Simulation summary

Compound & Symmetry & System & Method & Remark & Result \\
\hline
WMoSe4 (tungsten molybdenum selenide) & Cmm2, no. 35 & fluorine dopant on a selenium site (F_Se), crystallographic site 4e at (0, 0.12, 0.33), synthesis conditions most favoring the defect & r2SCAN+rVV10 with HSE06 band edges & - & formation energy at the VBM for charge state +1 0.87 eV; formation energy at the VBM for charge state 0 1.64 eV; formation energy at the VBM for charge state -1 3.03 eV \\
4H-carborundum & - & barium dopant on a carbon site (Ba_C), 2b site (1/3, 2/3, 0.44) & DD-RSH-CAM & further charges may be stable & 300 K emission peak width (FWHM) for capture of a VBM hole by the +1 charge state 0.30 eV \\
MoxW1−xO3 (x = 0.75) & P21/c, no. 14 & random substitutional alloy & DFT-HSE06 & - & calculated band gap including spin-orbit coupling 2.75 eV; calculated band-gap bowing 0.32 eV; bowing parameter b (with SOC) 0.37 eV \\
Bi6Cr2O15 (bismuth chromium oxide) & Ccc2, no. 37 & (110) slab, outermost layer O, subsurface Cr, O, O, O, Bi, O and Bi, from the bulk band edges & DFT-HSE06 & - & electron affinity χ 5.19 eV \\
WC-type tungsten mononitride & - & Cr as a dilute alloying solute & DFT-r2SCAN & it replaces W; with a chemical potential of 0.0 eV for the replaced atom & solution energy E_sol (elemental solute reference) -1.79 eV \\
monoclinic zirconium(IV) oxide & P21/c, no. 14 & fluorine interstitial defect (F_i) & DFT-HSE06 & F_i(+1) can rearrange into a lower defect; the host may rearrange around F_i(0); F_i can rearrange into a lower defect & E(+/0) - E_VBM 0.52 eV; E_CBM - E(+/0) 4.69 eV \\
fluorite-type calcium difluoride & - & diffusion of interstitial indium, singly positive & DFT-HSE06 & r2SCAN's barrier changed by -0.34 eV from the smaller supercell to the larger, so it may not be converged in the cell's size & migration energy (E_m) for three-dimensional transport 1.69 eV \\
Nb2P4O15 (001) & P21, no. 4 & outermost layer O, subsurface 2 O, from the bulk band edges & DFT-r2SCAN & - & ionization energy 9.01 eV \\
Mg2In intermetallic & P-62m, no. 189 & (11-20) slab, outermost layer Mg, subsurface 2 Mg and, on the other side, outermost layer 2 Mg, subsurface 3 In & DFT-r2SCAN & - & mean E_surf 0.73 J m-2; isotropic part of the mean tensile surface stress 1.1 N/m \\
Cu2ScInO4 (copper scandium indium oxide) & P-3m1, no. 164 & copper monovacancy (V_Cu) & r2SCAN with HSE06 band edges & - & E(0/−) - E_VBM 0.05 eV; E_CBM - E(0/−) 2.06 eV \\
bixbyite diindium trioxide & Ia-3, no. 206 & carbon-molybdenum pair (C_O–Mo_In) & DFT-r2SCAN & a level of C_O–Mo_In may be missing; at or just beyond a band edge in HSE06 & E(+/0) - E_VBM 2.27 eV \\
cubic spinel zinc gallium oxide & - & oxygen monovacancy (V_O), Δμ at the growth limit of lowest defect ΔH_f & r2SCAN with HSE06 band edges & further charges may be stable & formation energy at the VBM for charge state +2 -4.18 eV; formation energy at the VBM for charge state +1 -1.15 eV; formation energy at the VBM for charge state 0 1.85 eV \\